Computed values

Within r2SCAN, Ba6ZrO8(5 1 1) (Fm-3m, no. 225) is found to have an E_surf of 0.64 J/m². PrGeSi(1 0 3) (Imma, no. 74) was studied in r2SCAN, where its E_surf equals 0.70 J/m². Tl2Hg3Te4(0 0 1) (C2/c, no. 15) was studied in r2SCAN+rVV10, where its E_surf equals 0.27 J/m². The (201) surface of Zr4N3 (C2/m) was studied in r2SCAN, where its E_surf equals 1.92 J/m². Within r2SCAN+rVV10, Sc2NiAs(1 1 1) (P21/m, no. 11) is found to have an E_surf of 1.36 J/m². Within r2SCAN, TaNiGe(1 0 1) (Pnma, no. 62) (no spin) is found to have an E_surf of 2.31 J/m². Sc2Ir6B(1 1 1) (Fm-3m, no. 225) was studied in r2SCAN, where its E_surf equals 2.60 J/m². Within r2SCAN, Ru3Rh(20-21) (P63/mmc, no. 194) is found to have an E_surf of 2.97 J/m². The (021) surface of Zr2CuSi4 (Cmcm) was studied in r2SCAN, where its E_surf equals 1.82 J/m². Within r2SCAN, the (001) surface of OsAl3 (P42/mnm) (remark: may be polar) is found to have an E_surf of 2.10 J/m². Within r2SCAN, Rh2TaGa(3 3 1) (Fm-3m, no. 225) is found to have an E_surf of 1.67 J/m². The (110) surface of La3In2Ga3O12 (Ia-3d) was studied in r2SCAN, where its E_surf equals 1.56 J/m². Mg(IO3)2·H2O(0 1 0) (P21/c, no. 14) was studied in r2SCAN, where its E_surf equals 0.39 J/m². SrLaMnSbO6(1 1 -3) (Pc, no. 7) was studied in r2SCAN, where its E_surf equals 1.23 J/m². The (10-1) surface of CsSrSiO3(OH) (P21) was studied in r2SCAN, where its E_surf equals 0.09 J/m². Within r2SCAN+rVV10, Bi3In3Se8(0001) (R-3m, no. 166) is found to have an E_surf of 0.24 J/m². Mg6GeO8(2 1 1) (Fm-3m, no. 225) was studied in r2SCAN, where its E_surf equals 2.22 J/m². Within r2SCAN, SrCa4O5(3 1 -2) (C2/m, no. 12) is found to have an E_surf of 0.73 J/m². Within r2SCAN, PrMgGa3(1 7 0) (Cmcm, no. 63) is found to have an E_surf of 0.93 J/m². ScHf2NbCo8(10-14) (R3m, no. 160) (no spin) was studied in PBEsol, where its E_surf equals 2.74 J/m². Y3Ti2N4(1 0 1) (C2/m, no. 12) was studied in r2SCAN, where its E_surf equals 1.53 J/m². Ag7Al3(1 0 0) (Amm2, no. 38) was studied in r2SCAN, where its E_surf equals 1.00 J/m². W3Ge4(0 0 1) (I4/mmm, no. 139) was studied in r2SCAN, where its E_surf equals 1.59 J/m². Within r2SCAN, the (111) surface of Mg5Cd6 (Cmmm) is found to have an E_surf of 0.60 J/m².